Computed values

GaN, B-Fe pair (B_Ga–Fe_Ga), defect charge 0, C1 point symmetry
functional: PBEsol at r²SCAN's lattice
average distance between the defect B atom and 4 neighboring N atoms: 1.658 Å